crystal & case & functional & remark & result \\
\hline
(2×2)-O_fcc/Pt(111) at θ_O = 0.25 & surface Pt atom (bonded to 9 Pt, and to C of the adsorbate; 1.0 Å below the adsorbate-free surface's top heavy atom; one of 2 alike) beside the adsorbed product of the step Pt(MeCp)Me3 → C9H15Pt* + H* (Pt(MeCp)Me3 dissociates at a C-H bond of the ring's methyl), θ = 0.94 nm⁻² & r2SCAN ΔSCF on r2SCAN+rVV10 geometries & its lab check passed, but had no case like this; the program warned about the relaxation's electronic state; the product may have lower forms & core-level Pt 4f7/2 binding energy (from the Fermi level, calibrated to one measured line) 71.22 eV; core-level Pt 4f7/2 binding-energy shift (relative to the substrate's own line) 0.16 eV; initial-state part of the Pt 4f7/2 shift (relative to the substrate's own line) 0.01 eV; final-state (screening) part of the Pt 4f7/2 shift (relative to the substrate's own line) 0.15 eV \\
clean W(110) surface & Pt atom (bonded to 4 C, and to 4 W of the surface) of intact adsorbed Pt(MeCp)Me3, θ = 0.88 nm⁻² & RPBE ΔSCF on r2SCAN+rVV10 geometries & its lab check passed, but had no case like this; partly dissociated, with a bond stretched by over 18%; its calibration, in a metal, may not carry over; at best metastable, as a reacted form is lower; less sure for a transition metal in a compound & core-level Pt 4f7/2 binding energy (from the Fermi level, calibrated to one measured line) 72.90 eV \\